Computed values

HSE run on Ni8SnAs2(001) surface (No. 2), 12.0 Å thick (remark: doubtful: it includes the strain energy of another functional's geometry) finished: surface energy γ = 1.7 J m-2
LDA run on ordered Sc2In0.5Al0.5(11-20) surface (No. 187), 9.8 Å thick (remark: doubtful: it includes the strain energy of another functional's geometry) finished: surface energy γ = 1.4 J m-2
TM run on ordered Mg0.5Cd0.5Se0.5Te0.5(010) surface (No. 9), 13.2 Å thick finished: conduction band minimum below the vacuum level = 3.7 eV
r²SCAN+D3(BJ) run on Sn4Si4CGe7 (No. 8) finished: ΔEf = 0.2 eV atom⁻¹
r²SCAN run on CaMgGe (No. 129), neutral Ge self-interstitial, 48-atom cell, chemical potentials of the pure elements finished: formation energy E_f = 1.7 eV
optB86b-vdW run on ordered W0.2Mo0.8S0.8Se1.2, substitutional Te on the Se site (site 1 of 6) in a sheet, sublattice concentration 1/12 (remark: doubtful) finished: VBM depth below vacuum = 5.8 eV
rev-vdW-DF2 run on Hf2MoZn2 (Cmmm), W substituting for Mo, 1 in 7 (remark: doubtful: it includes the strain energy of another functional's geometry) finished: substitution energy = 0.4 eV
SevenNet-0+D3(BJ) (machine-learned potential) run on Ba3SrN2FBr (Pm) finished: ΔEf = -1.7 eV atom⁻¹
MACE-MPA-0 (machine-learned potential) run on Ga2SiSe (No. 122) finished: ΔEf = -0.2 eV atom⁻¹
N12 run on RbTlC2O6 (No. 148), neutral H in an interstitial position, 30-atom cell, chemical potentials of the pure elements (remark: doubtful: it includes the strain energy of another functional's geometry) finished: formation energy E_f = 0.0 eV
GGA-PBEsol run on ditungsten carbide (W2C) (No. 60), substitutional Si on the C site, sublattice concentration 1/8 finished: density of states N(E) averaged over approximately EF ± 0.4 eV = 0.500 states/eV per atom
GGA-PBEsol run on greenockite (cadmium sulphide), substitutional Zr on the Cd site, sublattice concentration 1/18 (remark: doubtful: the moment doesn't fit the electron count, so bands are partly filled on this k-mesh) finished: net spin magnetic moment per cell = 1.75 Bohr magnetons, maximum local spin moment = 0.641 Bohr magnetons
MGGAC run on Pd5AuBi2 (No. 139) (remark: doubtful) finished: density of states N(E) averaged over approximately EF ± 0.4 eV = 0.670 states/eV per atom
HLE17 run on La3NiAl5 (No. 157), neutral Al vacancy defect (6-fold site), 27-atom supercell finished: density of states N(E) averaged over approximately EF ± 0.4 eV = 1.069 states/eV per atom
LDA (VWN) run on Ru2Ni3Al2Si3 (Amm2) finished: density of states N(E) averaged over approximately EF ± 0.4 eV = 0.314 states/eV per atom
HISS run on Ca2RhPt3Si4 (No. 21), substitutional Ge on the Si site (site 3 of 3), sublattice concentration 1/12 finished: density of states N(E) averaged over approximately EF ± 0.4 eV = 0.263 states/eV per atom
r²SCAN run on ordered In0.75Ga0.25Sb (No. 221) finished: average volume per atom = 27 Å³ per atom
r²SCAN run on strontium dialuminate (SrAl4O7) (No. 15), substitutional vanadium on the Sr site, sublattice concentration 1/4 finished: calculated HOMO-LUMO gap = 1.935 eV
GGA-PBEsol run on 211 MAX phase vanadium aluminum carbide, substitutional Ir on the vanadium site, sublattice concentration 1/16 finished: density of states N(E) averaged over approximately EF ± 0.4 eV = 0.570 states/eV per atom
HSE run on Mg2CdTe3 (Cc), (010) surface, 20.5 Å film finished: calculated bandgap energy = 2.8 eV
r²SCAN run on rocksalt aluminum nitride, substitutional Cl on the N site, x_Cl = 6.25% finished: cell parameter a = 4.129 Å, average distance from the dopant site to its 6 nearest neighbors = 2.252 Å, ΔV/V (per-atom volumes) = 6.928 %
HISS run on BSe, C substituting for B in a sheet, 1 in 32 finished: calculated max. energy gap near EF = 2.462 eV, calculated HOMO-LUMO gap = 0.839 eV, net spin magnetic moment per cell = 1 Bohr magnetons, maximum local spin moment = 0.227 Bohr magnetons
vdW-DF-C09 run on LuSn2, thin film exposing the (001) face, ~8 Å thick, outermost Lu replaced by Y (remark: doubtful) finished: density of states N(E) averaged over approximately EF ± 0.2 eV = 0.496 states/eV per atom
r²SCAN run on SrMgPdGe2(100) surface (No. 119), 4.3 Å thick finished: vacuum work function = 2.9 eV